First-principles data

rev-vdW-DF2 gives a neutral Ga vacancy (VGa) in Ni2GaGeO6 (R3) (supercell of 40 atoms) a density of states within about 0.4 eV of the Fermi energy of 0.293 states/eV per atom, a spin polarization near the Fermi level of 7.35 %, a cell spin magnetic moment of 8.901 μ_B and a largest local magnetic moment (spin contribution) of 1.260 μ_B. r²SCAN+D3(BJ)-ATM gives Sc2BiO (P4/nmm) a density of states within about 0.4 eV of the Fermi energy of 0.435 states/eV per atom. PBEsol gives Nb substituting for Ti in TiAl7 (C2/m) (1 in 9) (remark: doubtful) a density of states within about 0.4 eV of the Fermi energy of 0.499 states/eV per atom. PBEsol gives Lu substituting for Sc (LuSc) in Sc2IrNi3 (R-3m) (substituted fraction x = 1/8) a density of states within about 0.4 eV of the Fermi energy of 0.883 states/eV per atom. r2SCAN gives Ni substituting for Cu (NiCu) in RuCo5Cu2 (P-6m2) (Ni doping level: 12.5%) a density of states within about 0.4 eV of the Fermi energy of 0.770 states/eV per atom, a spin polarization near the Fermi level of -51.82 %, a cell spin magnetic moment of 40.5 μ_B and a largest local magnetic moment (spin contribution) of 1.990 μ_B. r2SCAN gives Zn substituting for Ag (ZnAg) in Ba5Ag2Sn (Fmmm) (substituted fraction x = 1/8) a density of states within about 0.4 eV of the Fermi energy of 0.911 states/eV per atom. r2SCAN predicts that neutral antisite Al on the Pt sublattice (AlPt) in MgZr3Pt2PdAl2 (Cm) (supercell of 27 atoms) has a density of states within about 0.4 eV of the Fermi energy of 0.464 states/eV per atom. TM predicts that Sn substituting for Al (SnAl) in ScAl2Si (P4/mmm) (substituted fraction x = 1/16) has a density of states within about 0.4 eV of the Fermi energy of 0.396 states/eV per atom. AM05 gives Nb2Ni (I4/mcm) a density of states within about 0.4 eV of the Fermi energy of 1.081 states/eV per atom. HSE06 predicts that a neutral Pt-on-Al antisite (next to 6 Al and 6 Cu) in PtCu3Al3 (R3m) (28-atom cell) has a density of states within about 0.4 eV of the Fermi energy of 0.286 states/eV per atom. r²SCAN+rVV10 predicts that Pd substituting for Nb (PdNb) in NbAu2 (P6/mmm) (substituted fraction x = 1/9) has a density of states within about 0.4 eV of the Fermi energy of 0.411 states/eV per atom. r2SCAN gives a neutral Ru vacancy (VRu) in RuRh5Pd2 (I4/mmm) (supercell of 32 atoms) a density of states within about 0.4 eV of the Fermi energy of 1.300 states/eV per atom. HISS predicts that Zr substituting for Ca (ZrCa) in CaRuZn (C2/m) (substituted fraction x = 1/12) (remark: doubtful: this method may have relaxed the cell to another structure than the given one) has a density of states within about 0.4 eV of the Fermi energy of 0.377 states/eV per atom. r2SCAN gives Ni substituting for Zn (NiZn) in Zn2AlTe4 (P-42m) (substituted fraction x = 1/8) a density of states within about 0.4 eV of the Fermi energy of 0.500 states/eV per atom. PBEsol gives a neutral Ru-on-Cu antisite (site 1 of 3) in RuCu3Al8 (C222) (36-atom cell) a density of states within about 0.4 eV of the Fermi energy of 0.405 states/eV per atom. r²SCAN+SOC gives Hf2Ta5NbC6 (R3m) (large pair separation) a density of states within about 0.4 eV of the Fermi energy of 0.372 states/eV per atom. optB88-vdW predicts that the neutral O self-interstitial (O(i)) in HfNb2IrO8 (Cmmm) (supercell of 24 atoms) has a density of states within about 0.4 eV of the Fermi energy of 0.093 states/eV per atom. HSE06 predicts that CaYSe2 (R-3m) has a density of states within about 0.4 eV of the Fermi energy of 0.319 states/eV per atom. vdW-DF-C09 predicts that Ta substituting for Nb (TaNb) in Cs2NbBr2I4 (I4/mmm) (substituted fraction x = 1/4) has a density of states within about 0.4 eV of the Fermi energy of 0.762 states/eV per atom. r2SCAN gives neutral antisite Mg on the In sublattice (MgIn) in Mg3Pt3In2 (P6_3/mcm) (supercell of 32 atoms) a density of states within about 0.4 eV of the Fermi energy of 0.345 states/eV per atom. OFR2 gives Ti3Mo2Pt (P4/mmm) a density of states within about 0.4 eV of the Fermi energy of 0.992 states/eV per atom. HSE06 predicts that neutral interstitial H (H(i)) in La3ScO (Pm-3m) (supercell of 35 atoms) has a density of states within about 0.4 eV of the Fermi energy of 0.733 states/eV per atom. r²SCAN+D3(BJ) predicts that a neutral S-on-Pt antisite (site 2 of 3) in VPt3SSe7 (Pm) (24-atom cell) has a density of states within about 0.4 eV of the Fermi energy of 0.251 states/eV per atom, a spin polarization near the Fermi level of 44.66 %, a cell spin magnetic moment of 2.782 μ_B and a largest local magnetic moment (spin contribution) of 1.556 μ_B. HSE06 predicts that Pd substituting for Ag (PdAg) in ScAgZn2 (F-43m) (substituted fraction x = 1/8) has a density of states within about 0.4 eV of the Fermi energy of 0.370 states/eV per atom. revTPSS predicts that B substituting for C (BC) (next to 2 Sc and 4 Ta) in ScTaC2 (Pmmn) (B doping level: 12.5%) has a density of states within about 0.4 eV of the Fermi energy of 0.230 states/eV per atom. r2SCAN gives a neutral Pd vacancy in Mg3Pd4Al (I4/mmm) (32-atom cell) a density of states within about 0.4 eV of the Fermi energy of 0.368 states/eV per atom. mBEEF gives neutral antisite Co on the Ni sublattice (CoNi) in Ti2CoNiSi2 (Pmc2_1) (supercell of 24 atoms) (remark: doubtful: the average over energy may be far from the value at the Fermi level itself, and can even change the other way) a density of states within about 0.4 eV of the Fermi energy of 0.694 states/eV per atom. r2SCAN gives Cd3HgS4 (Pm-3m) a density of states within about 0.4 eV of the Fermi energy of 0.126 states/eV per atom. HSEsol gives MgPt2Ga (I4/mmm) a density of states within about 0.4 eV of the Fermi energy of 0.188 states/eV per atom. r²SCAN+rVV10 gives Ag substituting for Ni (site 3 of 4) in Ti2MoNi9 (P4/mmm) (1 in 36) a density of states within about 0.4 eV of the Fermi energy of 0.807 states/eV per atom, a spin polarization near the Fermi level of 38.18 %, a cell spin magnetic moment of 9.445 μ_B and a largest local magnetic moment (spin contribution) of 0.994 μ_B. optB88-vdW predicts that In substituting for Ge in Zr5TaGe4 (P4/m) (1 in 12) has a density of states within about 0.4 eV of the Fermi energy of 0.667 states/eV per atom. TASK predicts that Ca3CrN3 (Cmcm) has a density of states within about 0.4 eV of the Fermi energy of 0.139 states/eV per atom and a spin polarization near the Fermi level of 84.11 %.